{"compound": "antipolar orthorhombic (Pbca) ZrO2 co-doped with 3.12 cat.% La and 3.12 cat.% V", "system": "no applied stress, one SQS realization with cell contents Zr30LaVO64", "method": "r2SCAN+rVV10", "average Bader charge of La [e]": 2.15, "average Bader charge of Zr [e]": 2.69, "average Bader charge of V [e]": 2.33, "average Bader charge of O [e]": -1.33}